Relaxed structures from a DFT study of Gd on Sc's site in ScAl7N8 (Cm)

They can include metastable forms and reference structures, such as a clean host or a free molecule. Learned potentials proposed many of the starting structures, and made any amorphous part.

A periodic cell (Al28GdN32Sc3), relaxed in r2SCAN with forces of up to 0.13 eV/Å left:
64
Lattice="-5.0116 6.3218 5.4805 5.0116 6.3218 -5.4805 -5.0257 6.3218 -5.484" pbc="T T T"
Al 0.016 11.017 -8.195
N -0.645 9.459 -7.403
Al -2.525 9.473 -7.317
Al -2.44 12.643 -7.306
N -0.524 12.643 -7.322
N 2.007 6.322 -5.463
N -3.046 9.472 -5.461
Sc 0.003 9.477 -5.489
N 2.063 9.498 -5.489
Sc -5.015 12.643 -5.493
N -2.945 12.644 -5.482
N -3.046 15.815 -5.461
Al 0.025 6.322 -5.449
Al -5 9.508 -5.444
Al -5 15.777 -5.443
N -0.546 7.819 -4.474
Al -2.422 7.897 -4.528
Al 2.521 7.941 -4.516
N -5.613 10.998 -4.497
Al -2.468 11.073 -4.545
N -0.59 11.145 -4.529
Al -2.468 14.214 -4.544
N -5.613 14.287 -4.496
N -5.659 8.097 -4.432
N -5.658 17.189 -4.433
Al 0.02 11.078 -2.773
N -3.082 4.727 -2.73
Al 0.033 4.759 -2.713
N 1.931 4.753 -2.701
Al -4.996 7.947 -2.714
N -3.082 7.915 -2.731
Al 0.033 7.885 -2.712
N 1.93 7.89 -2.699
Al -4.989 11.042 -2.744
N -3.091 11.033 -2.739
Al -4.988 14.244 -2.743
N -3.09 14.254 -2.739
N -0.69 12.643 -2.073
N -0.64 6.322 -1.935
N -5.657 9.505 -1.921
Al -2.547 12.644 -1.874
Al -2.439 3.16 -1.829
N -0.521 3.151 -1.819
Al -2.521 6.321 -1.842
Al -7.537 9.492 -1.837
Al -2.439 9.483 -1.83
N -0.522 9.494 -1.819
Al -7.407 12.644 -1.843
N -5.499 12.643 -1.836
Al -4.992 6.322 0.012
N -3.043 6.321 0.012
Sc -5.009 9.488 -0.007
N -2.949 9.467 -0.01
N -7.808 12.643 -0.005
Al -2.467 4.737 0.942
Al -2.466 7.907 0.94
N -5.601 7.819 0.953
Al -2.49 11.023 0.963
Al -7.432 11.068 0.954
N -5.556 11.146 1.006
Al -4.992 7.887 2.709
N -3.079 4.764 2.758
N -3.078 7.879 2.757
Gd -5.008 6.322 5.464

A periodic cell (Al28GdN32Sc3, charge +2), relaxed in r2SCAN with forces of up to 0.12 eV/Å left:
64
Lattice="-5.0116 6.3218 5.4805 5.0116 6.3218 -5.4805 -5.0257 6.3218 -5.484" pbc="T T T"
Al 0.034 11.028 -8.186
N -0.634 9.474 -7.401
Al -2.508 9.473 -7.308
Al -2.447 12.636 -7.285
N -0.527 12.638 -7.306
N -2.892 6.323 -5.478
N 2.059 6.331 -5.459
N -3.025 9.466 -5.451
Sc -0.015 9.477 -5.478
N 2.058 9.49 -5.468
N -2.965 12.636 -5.466
Al 0.047 6.325 -5.438
Al -4.954 9.532 -5.445
Al -4.97 15.803 -5.441
N -3.025 15.811 -5.443
N -0.549 7.808 -4.468
Al -2.438 7.888 -4.513
Al 2.48 7.951 -4.478
N -5.603 10.976 -4.469
Al -2.482 11.071 -4.53
N -0.595 11.156 -4.508
Al -2.488 14.206 -4.535
N -5.598 14.323 -4.484
N -5.611 17.274 -4.454
N -5.657 8.129 -4.359
Al 0.066 11.007 -2.778
N -3.071 4.718 -2.708
N 1.94 4.746 -2.693
Al 0.045 4.752 -2.697
N -3.067 7.912 -2.71
Al 0.031 7.881 -2.698
N 1.927 7.888 -2.674
Al -4.992 11.029 -2.711
N -3.094 11.021 -2.724
N -3.087 14.249 -2.725
Al -4.991 14.252 -2.725
Al -4.964 7.935 -2.645
N -0.69 12.618 -2.19
N -0.626 6.314 -1.928
N -5.646 9.49 -1.885
Al -2.607 12.634 -1.888
N -0.514 3.129 -1.797
Al -2.44 3.153 -1.811
Al -2.511 6.313 -1.832
Al -7.526 9.482 -1.812
Al -2.439 9.479 -1.803
N -0.519 9.488 -1.801
Al -7.417 12.638 -1.827
N -5.504 12.644 -1.807
Gd -0.118 12.744 -0.094
Al -4.963 6.313 0.022
N -3.017 6.321 0.026
Sc -0.014 6.326 0.014
Sc -5.031 9.5 0.04
N -2.959 9.483 0.018
Al -2.455 7.918 0.949
Al -2.461 4.729 0.955
N -5.61 7.794 0.967
Al -2.472 11.025 0.984
Al -7.479 11.077 0.963
N -5.579 11.177 1.026
Al -4.944 7.928 2.692
N -3.058 4.75 2.773
N -3.061 7.877 2.77

A periodic cell (Al28GdN32Sc3, charge -2), relaxed in r2SCAN with forces of up to 0.31 eV/Å left:
64
Lattice="-5.0116 6.3218 5.4805 5.0116 6.3218 -5.4805 -5.0257 6.3218 -5.484" pbc="T T T"
Al 0.016 11.025 -8.239
N -0.63 9.46 -7.464
N -0.519 12.656 -7.37
Al -2.513 9.472 -7.332
Al -2.434 12.631 -7.324
N -2.795 6.295 -5.459
N 2.036 6.338 -5.473
N -2.888 9.391 -5.461
Sc -0.088 9.461 -5.513
N 1.984 9.514 -5.495
Al -0.015 12.641 -5.502
N -2.869 12.682 -5.498
Al 0.057 6.296 -5.382
Al -4.996 15.769 -5.446
N -3.035 15.82 -5.442
Al -2.497 11.061 -4.603
N -0.506 7.797 -4.456
Al -2.377 7.855 -4.505
Al 2.542 7.996 -4.53
N -5.641 8.22 -4.467
N -0.595 11.148 -4.534
Al -2.466 14.218 -4.547
N -5.607 14.277 -4.517
N -5.601 17.249 -4.503
N -5.758 11.041 -4.336
N 2.013 4.745 -2.763
N -3.108 11.023 -2.758
Al -0.004 11.056 -2.77
Al -5.005 14.216 -2.775
N -3.123 14.22 -2.757
N -3.093 4.72 -2.716
N -3.105 7.92 -2.738
Al 0.043 7.891 -2.705
N 1.947 7.904 -2.702
Al -5.011 7.994 -2.745
Al -5.016 11.053 -2.695
Al 0.088 4.722 -2.457
N -0.705 12.603 -2.078
N -0.706 6.403 -1.96
N -0.621 2.982 -1.885
N -5.651 9.509 -1.854
Al -2.553 12.633 -1.893
Al -2.481 3.122 -1.831
Al -2.544 6.331 -1.836
Al -7.529 9.493 -1.808
Al -2.445 9.473 -1.842
N -0.532 9.489 -1.827
Al -7.404 12.628 -1.817
N -5.499 12.651 -1.767
Al 0.076 3.443 -0.084
Sc 0.051 6.157 -0.079
Gd 0.015 0.117 -0.035
N -3.096 6.325 0.006
N -2.925 9.47 -0.016
Sc -4.987 9.507 0.061
N -5.597 7.806 0.931
Al -2.439 7.882 0.923
Al -2.44 11.036 0.93
Al -2.54 4.748 0.967
Al -7.406 11.064 0.993
N -5.525 11.14 1.116
Al -5.007 7.831 2.675
N -3.123 4.756 2.805
N -3.077 7.854 2.752

A periodic cell (Al28GdN32Sc3, charge -1, atomic moments summing to 0.5 μB), relaxed in r2SCAN with forces of up to 0.33 eV/Å left:
64
Lattice="-5.0116 6.3218 5.4805 5.0116 6.3218 -5.4805 -5.0257 6.3218 -5.484" pbc="T T T"
Al 0.006 10.996 -8.214
N -0.642 9.465 -7.363
Al -2.521 9.477 -7.299
N -0.521 12.641 -7.347
Al -2.436 12.656 -7.312
N -2.796 6.337 -5.467
N 2.024 6.318 -5.463
N 2.078 9.504 -5.489
N -2.89 12.628 -5.485
Al -4.971 15.645 -5.501
N -2.982 15.847 -5.459
Al 0.041 6.337 -5.411
Al -4.998 9.528 -5.442
N -3.037 9.473 -5.448
Sc 0.017 9.47 -5.449
Al -2.47 14.218 -4.565
Al -2.404 7.902 -4.504
Al 2.549 7.942 -4.531
N -5.628 8.077 -4.468
N -5.598 11.028 -4.513
Al -2.464 11.075 -4.543
N -0.583 11.156 -4.533
N -5.641 17.127 -4.459
N -0.525 7.824 -4.409
N -5.692 14.288 -4.399
Al -4.993 11.067 -2.764
Al 0.018 11.107 -2.784
N -3.097 4.722 -2.735
Al 0.036 4.752 -2.715
N 1.939 4.751 -2.702
Al -4.995 7.95 -2.737
N -3.089 7.925 -2.722
N 1.975 7.901 -2.732
N -3.101 11.054 -2.744
Al -5.001 14.244 -2.71
N -3.096 14.259 -2.744
Al 0.061 7.893 -2.584
N -0.692 12.664 -2.067
N -0.688 6.273 -1.968
N -5.648 9.514 -1.954
N -0.567 9.575 -1.853
Al -2.545 12.651 -1.879
Al -2.441 3.168 -1.831
N -0.526 3.153 -1.822
Al -2.54 6.317 -1.843
Al -7.528 9.496 -1.843
Al -2.456 9.505 -1.829
N -5.499 12.644 -1.796
Al -7.405 12.654 -1.824
Sc 0.04 6.447 -0.067
Al -5.007 6.326 -0.003
N -3.069 6.326 0.009
Sc -5.041 9.496 -0.024
N -2.985 9.464 -0.01
Gd 0.015 12.594 -0.015
Al -2.441 4.758 0.931
N -5.596 7.823 0.954
Al -2.503 7.905 0.958
Al -2.472 11 0.958
Al -7.419 11.086 0.963
N -5.544 11.153 1.008
Al -5 7.899 2.714
N -3.072 4.781 2.756
N -3.098 7.886 2.786

A periodic cell (Al28GdN32Sc3, charge +1, atomic moments summing to 0.8 μB), relaxed in r2SCAN with forces of up to 0.13 eV/Å left:
64
Lattice="-5.0116 6.3218 5.4805 5.0116 6.3218 -5.4805 -5.0257 6.3218 -5.484" pbc="T T T"
Al 0.03 11.032 -8.188
N -0.637 9.473 -7.402
Al -2.514 9.482 -7.311
Al -2.444 12.643 -7.299
N -0.527 12.643 -7.313
N -2.876 6.322 -5.482
N 2.038 6.322 -5.47
N -3.037 9.468 -5.46
Sc -0.006 9.475 -5.484
N 2.061 9.489 -5.477
Sc -5.024 12.643 -5.481
N -2.952 12.643 -5.476
N -3.037 15.818 -5.46
Al 0.034 6.321 -5.443
Al -4.981 9.505 -5.439
Al -4.981 15.782 -5.439
N -0.555 7.812 -4.476
Al -2.44 7.885 -4.525
Al 2.526 7.942 -4.504
N -5.608 10.981 -4.49
Al -2.485 11.069 -4.548
N -0.599 11.16 -4.513
Al -2.485 14.218 -4.547
N -5.608 14.306 -4.49
N -5.631 8.053 -4.441
N -5.632 17.233 -4.44
Al 0.06 11.014 -2.794
N -3.074 4.729 -2.721
Al 0.033 4.764 -2.712
N 1.932 4.753 -2.7
Al -4.981 7.933 -2.708
N -3.074 7.915 -2.721
Al 0.033 7.878 -2.712
N 1.933 7.89 -2.7
Al -4.993 11.034 -2.737
N -3.09 11.028 -2.738
Al -4.993 14.253 -2.737
N -3.091 14.258 -2.737
N -0.713 12.644 -2.209
N -0.632 6.321 -1.927
N -5.648 9.492 -1.923
Al -2.623 12.643 -1.89
N -0.522 3.147 -1.808
Al -2.443 3.165 -1.82
Al -2.512 6.322 -1.835
Al -7.525 9.484 -1.831
Al -2.442 9.478 -1.82
N -0.52 9.496 -1.808
Al -7.406 12.643 -1.827
N -5.498 12.644 -1.824
Gd -0.065 12.641 -0.108
Al -4.979 6.321 0.008
N -3.037 6.322 0.02
Sc -5.018 9.49 -0.004
N -2.951 9.476 0.004
Al -2.458 4.733 0.94
Al -2.458 7.91 0.941
N -5.611 7.805 0.967
Al -2.486 11.023 0.976
Al -7.453 11.08 0.955
N -5.567 11.152 1.004
Al -4.951 7.951 2.686
N -3.065 4.762 2.764
N -3.065 7.881 2.764

A periodic cell (Al56GdN64Sc7), relaxed in r2SCAN:
128
Lattice="-10.0372 -6.3218 -0.0035 10.0372 -6.3218 0.0035 0.0141 -6.3218 10.9645" pbc="T T T"
Al 0.03 -9.451 0.043
N 1.99 -9.485 0.021
N -7.815 -6.322 -0.003
Al -4.992 -6.322 0.028
N -3.036 -6.322 0.013
N 2.077 -6.322 0.002
Al 5.066 -6.322 0.033
N 7.034 -6.322 0.018
Al 0.03 -3.193 0.043
N 1.99 -3.158 0.021
Al -2.471 -7.91 0.946
Al 2.561 -7.885 0.949
Al 2.561 -4.758 0.949
Al -2.471 -4.734 0.946
Al 2.602 -11.067 0.957
Al -2.485 -11.022 0.963
N -0.585 -7.97 0.995
Al -7.435 -7.899 0.953
Al 7.552 -7.944 0.966
N -5.563 -7.824 0.999
N 4.445 -7.805 0.994
N -5.563 -4.819 0.998
N 4.446 -4.838 0.993
N -0.586 -4.674 0.995
N -0.626 -10.869 1.051
N -0.626 -1.774 1.05
Al -4.99 -11.081 2.754
N -3.087 -11.075 2.77
N 1.944 -11.05 2.756
Al 0.031 -11.021 2.772
N -8.093 -7.916 2.752
Al -4.969 -7.886 2.757
N -3.066 -7.888 2.764
Al 0.032 -7.915 2.753
N 1.943 -7.917 2.758
Al 5.047 -7.884 2.758
N 6.95 -7.891 2.774
Al -4.969 -4.757 2.757
N -3.066 -4.756 2.764
Al 0.031 -4.729 2.753
N 1.943 -4.726 2.758
Al 0.031 -1.622 2.772
N -5.639 -6.322 3.542
Al 2.514 -12.644 3.643
N -0.623 -9.466 3.568
Al 2.507 -6.322 3.646
N 4.388 -6.322 3.551
N -0.623 -3.177 3.568
Al -2.438 -12.644 3.659
N -0.516 -12.644 3.661
Al -7.451 -9.484 3.657
N -5.537 -9.482 3.664
Al -2.505 -9.481 3.65
Al 2.587 -9.482 3.66
N 4.5 -9.484 3.668
Al 7.532 -9.485 3.654
Al -2.428 -6.322 3.662
N -0.513 -6.322 3.664
Sc 0.012 -15.798 5.484
N -2.943 -12.644 5.482
Al 0.04 -12.644 5.514
N 1.993 -12.644 5.499
Sc 5.019 -12.644 5.483
N -7.955 -9.484 5.481
Al -4.981 -9.482 5.51
N -3.031 -9.487 5.5
Sc 0.013 -9.49 5.484
N 2.082 -9.482 5.484
Al 5.056 -9.483 5.514
N 7.006 -9.479 5.504
N -2.947 -6.322 5.483
Al 0.039 -6.322 5.503
N 1.993 -6.322 5.502
Sc 5.023 -6.322 5.483
Al -2.455 -14.209 6.427
Al 2.56 -14.238 6.429
Al -7.473 -11.051 6.425
Al -2.455 -11.078 6.427
Al 7.575 -11.073 6.425
Al 2.559 -11.049 6.429
Al -2.462 -7.892 6.421
Al 2.564 -7.915 6.429
N -0.579 -7.819 6.441
N -0.579 -4.825 6.441
N -0.573 -14.128 6.474
N -0.573 -11.16 6.474
N -5.592 -10.97 6.469
N 4.439 -10.97 6.471
N -5.598 -7.995 6.467
N 4.446 -7.995 6.472
Al -4.964 -14.246 8.222
N -3.061 -14.242 8.235
Al 0.038 -14.204 8.233
N 1.948 -14.209 8.242
N -8.092 -11.084 8.238
Al 0.039 -11.084 8.232
N 1.948 -11.079 8.241
Al -4.964 -11.041 8.223
N -3.061 -11.046 8.235
Al 5.05 -11.039 8.229
N 6.952 -11.037 8.233
Al -4.987 -7.927 8.225
N -3.086 -7.929 8.229
Al 0.032 -7.889 8.193
N 1.945 -7.882 8.242
Al 0.032 -4.755 8.193
N -0.676 -6.322 8.895
N -0.62 -12.644 9.026
N -5.643 -9.489 9.021
N 4.394 -9.477 9.024
Al -2.429 -15.806 9.138
N -0.507 -15.812 9.148
Al 2.513 -15.808 9.124
Al -7.397 -12.644 9.123
N -5.494 -12.644 9.126
Al -2.504 -12.644 9.122
Al 2.595 -12.644 9.144
N 4.515 -12.644 9.148
Al 7.507 -12.644 9.091
Al -2.429 -9.482 9.138
N -0.507 -9.476 9.148
Al 2.513 -9.48 9.124
Gd 0.018 -6.32 10.947
N -2.946 -15.794 10.957
Sc 5.03 -15.798 10.957
Sc 0.017 -12.644 10.957
N -2.946 -9.494 10.957
Sc 5.03 -9.489 10.957

A periodic cell (Al56GdN64Sc7, charge -1, atomic moments summing to 0.5 μB), relaxed in r2SCAN with forces of up to 0.19 eV/Å left:
128
Lattice="-10.0372 -6.3218 -0.0035 10.0372 -6.3218 0.0035 0.0141 -6.3218 10.9645" pbc="T T T"
N 1.993 -9.491 0.026
Al 0.027 -9.442 0.044
N -7.821 -6.322 0.001
Al -4.996 -6.32 0.032
N -3.058 -6.323 0.015
N 2.13 -6.341 0.01
Al 5.065 -6.329 0.036
N 7.04 -6.333 0.02
N 2.048 -3.14 0.027
Al -2.445 -7.901 0.935
Al 2.571 -4.76 0.932
Al 2.592 -11.07 0.96
Al -2.48 -11.028 0.958
N -0.617 -10.887 1.037
N -0.569 -7.957 0.983
Al 7.572 -7.97 0.958
Al -7.426 -7.896 0.961
Al 2.564 -7.89 0.951
N -5.556 -7.812 1.009
N 4.456 -7.816 1.001
N -5.573 -4.823 1.006
N 4.465 -4.839 0.998
Al -2.497 -4.741 0.961
N -0.606 -1.832 1.029
N -0.654 -4.681 1.074
Al 0.032 -7.912 2.737
Al -4.98 -11.083 2.757
N -3.078 -11.077 2.771
N 1.943 -11.051 2.76
Al 0.03 -11.028 2.763
N -8.094 -7.922 2.756
Al -4.958 -7.883 2.759
N -3.055 -7.887 2.761
N 1.946 -7.918 2.759
Al 5.056 -7.887 2.759
N 6.96 -7.898 2.771
Al -4.984 -4.76 2.766
N -3.091 -4.76 2.783
Al 0.022 -4.736 2.771
N 1.942 -4.727 2.751
Al 0.029 -1.641 2.756
N -5.649 -6.328 3.548
Al 2.505 -12.65 3.646
Al -2.495 -9.481 3.65
N -0.614 -9.472 3.569
Al 2.511 -6.321 3.639
N 4.395 -6.323 3.554
N -0.626 -3.178 3.584
Al -2.429 -12.649 3.658
N -0.511 -12.649 3.658
Al -7.446 -9.49 3.653
N -5.528 -9.481 3.665
Al 2.583 -9.479 3.662
N 4.496 -9.481 3.669
Al 7.532 -9.491 3.659
Al -2.425 -6.322 3.666
N -0.513 -6.331 3.676
Sc -5.004 -12.641 5.481
N -2.932 -12.641 5.484
Al 0.037 -12.639 5.53
N 1.993 -12.647 5.501
Sc -10.016 -9.477 5.486
N -7.948 -9.485 5.478
Al -4.974 -9.488 5.512
N -3.021 -9.493 5.503
Sc 0.01 -9.5 5.504
N 2.081 -9.481 5.482
Al 5.056 -9.479 5.512
N 7.002 -9.478 5.506
Sc -5.017 -6.325 5.478
N -2.948 -6.323 5.485
Al 0.039 -6.321 5.502
N 1.994 -6.32 5.497
Al -2.456 -14.21 6.43
Al 2.556 -14.239 6.435
Al -7.475 -11.051 6.426
Al -2.434 -11.083 6.448
Al 7.572 -11.074 6.426
Al 2.564 -11.048 6.423
Al -2.463 -7.892 6.422
Al 2.557 -7.915 6.429
N -0.582 -7.81 6.432
N -0.582 -4.826 6.443
N -0.576 -14.136 6.47
N -0.552 -11.164 6.526
N -5.596 -10.973 6.467
N 4.448 -10.97 6.461
N -5.601 -7.999 6.463
N 4.439 -7.991 6.466
N -3.079 -14.252 8.231
Al 0.029 -14.212 8.234
N 1.944 -14.209 8.247
N -8.095 -11.084 8.238
N 1.988 -11.077 8.223
Al -4.972 -11.041 8.223
N -3.077 -11.046 8.241
Al 5.048 -11.037 8.224
N 6.949 -11.04 8.232
Al -4.995 -7.926 8.223
N -3.103 -7.918 8.221
Al 0.021 -7.873 8.183
N 1.941 -7.879 8.242
Al 5.063 -7.926 8.221
Al 0.029 -4.752 8.196
Al 0.067 -11.086 8.357
N -0.68 -6.309 8.893
N -0.675 -12.694 8.996
N -5.651 -9.488 9.017
N 4.403 -9.475 9.021
Al -2.432 -15.808 9.139
N -0.511 -15.819 9.145
Al 2.506 -15.807 9.129
Al -2.524 -12.654 9.124
Al -7.405 -12.645 9.126
N -5.504 -12.644 9.127
N 4.525 -12.643 9.145
Al 7.504 -12.645 9.092
Al -2.444 -9.47 9.133
Al 2.52 -9.484 9.127
N -0.555 -9.411 9.106
Al 2.601 -12.634 9.15
Sc 0.044 -12.544 10.906
Al 0.072 -9.639 10.948
Gd 0.008 -6.365 10.941
N -2.947 -15.795 10.959
Sc 5.016 -15.806 10.956
N -2.97 -9.504 10.953
Sc 5.018 -9.481 10.961

A periodic cell (Al56GdN64Sc7, charge +1, atomic moments summing to 0.8 μB), relaxed in r2SCAN:
128
Lattice="-10.0372 -6.3218 -0.0035 10.0372 -6.3218 0.0035 0.0141 -6.3218 10.9645" pbc="T T T"
Al 0.046 -9.454 0.047
N 1.992 -9.485 0.022
Al -4.98 -6.322 0.033
N -3.03 -6.322 0.015
Sc 0.007 -6.322 0.001
N 2.082 -6.322 0.003
Al 5.061 -6.322 0.031
Al 0.047 -3.19 0.046
N 1.992 -3.16 0.022
Al -2.467 -7.91 0.947
Al -2.467 -4.734 0.947
Al 2.581 -11.074 0.958
Al -2.486 -11.021 0.965
N -0.604 -10.916 1.03
N -0.582 -7.983 0.994
Al -7.456 -7.892 0.955
Al 2.567 -7.885 0.952
Al 7.551 -7.945 0.969
N -5.581 -7.816 0.993
N 4.454 -7.805 0.989
N -5.581 -4.828 0.993
Al 2.567 -4.759 0.952
N 4.455 -4.838 0.989
N -0.582 -4.66 0.994
N -0.604 -1.73 1.032
Al -4.988 -11.082 2.752
N -3.082 -11.08 2.763
Al 0.039 -11.038 2.769
N 1.944 -11.049 2.76
Al -9.998 -7.928 2.766
N -8.093 -7.917 2.757
Al -4.979 -7.885 2.753
N -3.072 -7.888 2.758
Al 0.036 -7.919 2.751
N 1.945 -7.916 2.758
Al 5.049 -7.883 2.756
N 6.955 -7.886 2.766
Al -4.978 -4.758 2.752
N -3.072 -4.756 2.758
Al 0.036 -4.725 2.751
N 1.945 -4.729 2.758
N -5.642 -6.322 3.542
Al 2.514 -12.644 3.644
Al -2.509 -9.481 3.641
N -0.624 -9.477 3.555
Al 7.528 -9.485 3.645
Al 2.512 -6.322 3.645
N 4.391 -6.322 3.55
N -0.624 -3.167 3.555
Al -2.434 -12.644 3.661
N -0.516 -12.644 3.667
Al -7.449 -9.485 3.655
N -5.536 -9.485 3.661
Al 2.588 -9.481 3.658
N 4.502 -9.48 3.665
Al -2.434 -6.322 3.654
N -0.516 -6.322 3.661
Sc 0.005 -15.794 5.472
Sc -5.006 -12.643 5.476
N -2.936 -12.643 5.483
Al 0.044 -12.644 5.516
N 1.993 -12.643 5.501
Sc 5.009 -12.643 5.479
N -7.966 -9.488 5.481
Al -4.981 -9.486 5.504
N -3.027 -9.492 5.493
Sc 0.004 -9.494 5.471
N 2.071 -9.477 5.484
Al 5.056 -9.48 5.508
N 7.009 -9.473 5.497
N -2.952 -6.322 5.479
Al 0.044 -6.322 5.489
N 1.989 -6.322 5.505
Al -2.454 -14.207 6.427
Al 2.556 -14.24 6.425
Al -7.463 -11.05 6.419
Al -2.453 -11.08 6.427
Al 7.551 -11.068 6.41
Al 2.556 -11.047 6.426
Al -2.486 -7.898 6.407
Al 2.574 -7.915 6.422
N -0.594 -7.808 6.449
N -0.595 -4.835 6.448
N -0.568 -14.132 6.477
N -0.568 -11.154 6.476
N -5.588 -10.972 6.47
N 4.437 -10.965 6.465
N -5.6 -8 6.461
N 4.45 -7.993 6.473
Al -4.961 -14.244 8.224
N -3.057 -14.238 8.237
Al 0.048 -14.197 8.235
N 1.955 -14.211 8.243
N -8.088 -11.084 8.241
Al 0.047 -11.091 8.234
N 1.955 -11.076 8.243
Al -9.968 -11.005 8.156
Al -4.961 -11.043 8.224
N -3.057 -11.049 8.238
Al 5.033 -11.028 8.221
N 6.941 -11.028 8.221
Al 0.069 -7.961 8.16
Al -5.004 -7.936 8.217
N -3.096 -7.938 8.217
N 1.949 -7.883 8.245
N -0.716 -6.321 8.736
N -0.611 -12.644 9.033
N -5.638 -9.493 9.024
N 4.399 -9.472 9.028
Al -2.435 -15.8 9.138
Al 2.525 -15.803 9.132
Al -7.392 -12.644 9.131
N -5.498 -12.644 9.135
Al -2.495 -12.644 9.126
Al 2.599 -12.644 9.146
N 4.529 -12.643 9.143
Al 7.406 -12.644 9.063
Al -2.435 -9.487 9.138
Al 2.525 -9.485 9.132
N -0.508 -15.817 9.153
N -0.508 -9.471 9.153
Gd -0.05 -6.324 10.832
N -2.937 -15.799 10.958
N -7.879 -12.644 10.959
N 7.072 -12.644 10.961
Sc -5.007 -9.483 10.957
N -2.937 -9.489 10.958
Sc 5.03 -9.482 10.961

A periodic cell (Al28GdN32Sc3, charge -1, net moment 1 μB), relaxed in HSE06:
64
Lattice="-5.0116 6.3218 5.4805 5.0116 6.3218 -5.4805 -5.0257 6.3218 -5.484" pbc="T T T"
Al 0.006 10.994 -8.21
N -0.639 9.463 -7.355
Al -2.52 9.476 -7.298
N -0.519 12.642 -7.344
Al -2.434 12.657 -7.31
N -2.79 6.335 -5.468
N 2.023 6.317 -5.464
Sc 0.017 9.472 -5.45
N 2.071 9.505 -5.491
N -2.901 12.629 -5.484
Al -4.974 15.652 -5.496
N -2.984 15.845 -5.458
Al 0.04 6.336 -5.413
Al -4.998 9.53 -5.442
N -3.037 9.474 -5.448
Al -2.468 14.218 -4.564
Al -2.401 7.903 -4.506
Al 2.545 7.945 -4.531
N -5.631 8.083 -4.464
N -5.597 11.031 -4.515
Al -2.464 11.076 -4.544
N -0.581 11.15 -4.538
N -5.645 17.129 -4.453
N -0.521 7.83 -4.42
N -5.687 14.277 -4.407
Al -4.996 11.065 -2.764
Al 0.014 11.106 -2.786
N -3.096 4.723 -2.736
Al 0.034 4.754 -2.714
N 1.94 4.751 -2.698
N -3.087 7.924 -2.725
N 1.974 7.902 -2.73
Al -4.996 7.953 -2.734
N -3.103 11.052 -2.745
Al -5.003 14.246 -2.714
N -3.096 14.261 -2.745
Al 0.059 7.894 -2.591
N -0.695 12.665 -2.073
N -0.684 6.275 -1.959
N -5.644 9.514 -1.943
N -0.565 9.573 -1.852
Al -2.55 12.651 -1.881
Al -2.44 3.168 -1.833
N -0.525 3.154 -1.822
Al -2.538 6.316 -1.844
Al -7.527 9.497 -1.843
Al -2.455 9.505 -1.831
N -5.497 12.645 -1.8
Al -7.401 12.653 -1.827
Sc 0.038 6.433 -0.063
Al -5.006 6.325 0
N -3.066 6.326 0.009
Sc -5.037 9.496 -0.021
N -2.987 9.463 -0.011
Gd 0.009 12.598 -0.015
Al -2.442 4.757 0.932
N -5.592 7.829 0.949
Al -2.502 7.906 0.96
Al -2.476 10.999 0.961
Al -7.414 11.082 0.963
N -5.538 11.146 1.005
Al -5.001 7.9 2.712
N -3.072 4.78 2.756
N -3.098 7.885 2.786

A periodic cell (Al28GdN32Sc3, charge +1, net moment 1 μB), relaxed in HSE06:
64
Lattice="-5.0116 6.3218 5.4805 5.0116 6.3218 -5.4805 -5.0257 6.3218 -5.484" pbc="T T T"
Al 0.029 11.035 -8.191
N -0.636 9.477 -7.396
Al -2.513 9.486 -7.305
Al -2.439 12.643 -7.295
N -0.523 12.643 -7.301
N -2.854 6.321 -5.477
N 2.034 6.321 -5.472
N -3.035 9.474 -5.453
Sc -0.004 9.476 -5.486
N 2.054 9.491 -5.474
Sc -5.018 12.643 -5.479
N -2.953 12.643 -5.471
N -3.035 15.812 -5.454
Al 0.031 6.321 -5.433
Al -4.984 9.504 -5.429
Al -4.984 15.782 -5.429
N -0.548 7.822 -4.476
Al -2.435 7.89 -4.519
Al 2.532 7.944 -4.504
N -5.608 10.989 -4.494
Al -2.482 11.072 -4.538
N -0.593 11.152 -4.505
Al -2.482 14.215 -4.538
N -5.608 14.297 -4.494
N -5.626 8.047 -4.447
N -5.625 17.239 -4.447
Al 0.069 10.991 -2.796
N -3.072 4.728 -2.718
Al 0.035 4.768 -2.71
N 1.936 4.754 -2.699
Al -4.983 7.929 -2.711
N -3.072 7.914 -2.718
Al 0.034 7.874 -2.71
N 1.936 7.889 -2.699
Al -5.002 11.026 -2.74
N -3.101 11.026 -2.733
Al -5.002 14.26 -2.74
N -3.101 14.261 -2.734
N -0.732 12.643 -2.238
N -0.628 6.321 -1.917
N -5.647 9.488 -1.915
Al -2.665 12.643 -1.886
N -0.52 3.148 -1.803
Al -2.443 3.166 -1.817
Al -2.511 6.321 -1.832
Al -7.525 9.478 -1.824
Al -2.444 9.477 -1.817
N -0.52 9.495 -1.803
Al -7.393 12.643 -1.824
N -5.487 12.643 -1.822
Gd -0.049 12.644 -0.126
Al -4.979 6.321 0.018
N -3.038 6.321 0.025
Sc -5.015 9.489 -0.005
N -2.957 9.474 0.006
Al -2.458 4.734 0.942
Al -2.458 7.909 0.942
N -5.605 7.813 0.976
Al -2.479 11.021 0.976
Al -7.447 11.074 0.961
N -5.56 11.142 1.005
Al -4.943 7.973 2.685
N -3.063 4.761 2.772
N -3.063 7.882 2.772
